With vdW-DF-C09, we obtain for MoTaS2Se2 [P3m1] (remark: doubtful: it includes the strain energy of another functional's geometry) a heat of formation of -0.98 eV/atom.
Calculations on ScB5P6 [Amm2] with PBE (remark: doubtful: it includes the strain energy of another functional's geometry) yield a heat of formation of 0.18 eV/atom.
Calculations on NbSn2 [Fddd] with PBEsol yield a heat of formation of -0.22 eV/atom.
Calculations on CoVO4 [Cmmm] with r2SCAN (remark: doubtful: it includes the strain energy of another functional's geometry) yield a heat of formation of -1.95 eV/atom.
With PBEsol, we obtain for Ag2Cu3 [R-3m] a heat of formation of 0.10 eV/atom.
With r2SCAN, we obtain for Ta2Nb2CN3 [C2/m] (remark: doubtful: it includes the strain energy of another functional's geometry) a heat of formation of -1.08 eV/atom.
Calculations on lanthanum yttrium oxide (LaYO3) [P3m1] with AM05 yield a heat of formation of -3.42 eV/atom.
With PET-OMat-S (machine-learned potential), we obtain for TaFe [Cmmm] a heat of formation of 0.05 eV/atom.
With LDA, we obtain for Pb3Ga5 [C222] a heat of formation of 0.09 eV/atom.
Calculations on Ga3AlAs3Sb [P3m1] with PBE+D3 (remark: doubtful: it includes the strain energy of another functional's geometry) yield a heat of formation of -0.29 eV/atom.
Calculations on HfTiSi4 [Amm2] with LAK (remark: doubtful: it includes the strain energy of another functional's geometry) yield a heat of formation of -0.42 eV/atom.
Calculations on TlAlTe2 [I4/mcm] with PET-OMAD-S (machine-learned potential) yield a heat of formation of -0.41 eV/atom.
Calculations on HfZr2TiSi4 [Pm] with PBEsol yield a heat of formation of -0.93 eV/atom.
Experiment gives GeO2 (phase not stated) a formation enthalpy of -580 kJ/mol (298 K). With PBE+D2, we obtain for β-quartz germania [P6222] (remark: doubtful: it includes the strain energy of another functional's geometry) a heat of formation of -1.53 eV/atom.
Calculations on CdZn2Sc2O6 [R3m] with MACE-MPA-0+D3(BJ) (machine-learned potential) yield a heat of formation of -2.41 eV/atom.
Calculations on Pb2HfNbO6 [P4mm] with MACE-MPA-0 (machine-learned potential) yield a heat of formation of -2.39 eV/atom.
Calculations on Sn4SSe5Te2 [P3m1] with PBE+D3(BJ) yield a heat of formation of -0.30 eV/atom.
Calculations on Bi6Te5Se [P3m1] with PET-OMAD-S+D3(BJ) (machine-learned potential) yield a heat of formation of -0.22 eV/atom.
With PBEsol, we obtain for CaLa2ZrO6 [P21/c] a heat of formation of -3.42 eV/atom.
With r2SCAN+D3(BJ), we obtain for Au8S [Immm] (started as Immm) (remark: doubtful: it includes the strain energy of another functional's geometry) a heat of formation of 0.25 eV/atom.
Calculations on NaMg14Ta [P-6m2] with WC (remark: doubtful: it includes the strain energy of another functional's geometry) yield a heat of formation of 0.13 eV/atom.
Calculations on NbRu [Cmmm] with PBE+SOC yield a heat of formation of -0.04 eV/atom.
With PBE, we obtain for CrTiTaN3 [P3m1] (remark: doubtful) a heat of formation of -0.94 eV/atom.
With PBEsol, we obtain for Au2CuInSn4 [P2/m] a heat of formation of -0.10 eV/atom.
As measured, CaC2 (α) has a formation enthalpy of -62.8 kJ/mol, or -0.217 eV/atom (298 K). With PET-OMat-S (machine-learned potential), we obtain for monoclinic calcium acetylide-II a heat of formation of -0.08 eV/atom.
Calculations on Au4Cu5Sn3 [P3m1] with PET-OMat-S (machine-learned potential) yield a heat of formation of 0.04 eV/atom.
With PET-OMAD-S (machine-learned potential), we obtain for Sc2InGaN4 [P3m1] a heat of formation of -1.00 eV/atom.
With PET-OMat-S (machine-learned potential), we obtain for LaRe2SiC [Cmcm] a heat of formation of -0.43 eV/atom.
Calculations on WGeTi [C2/m] with r2SCAN yield a heat of formation of -0.19 eV/atom.
With SCAN, we obtain for Hf3NbO8 [Amm2] (remark: doubtful: it includes the strain energy of another functional's geometry) a heat of formation of -3.51 eV/atom.
Calculations on TeMoO6 [P4mm] with PW91 yield a heat of formation of -1.35 eV/atom.
Calculations on AgScBr4 [R-3m] with PET-MAD-S 1.6 (machine-learned potential) (remark: doubtful: it includes the strain energy of another functional's geometry) yield a heat of formation of -1.19 eV/atom.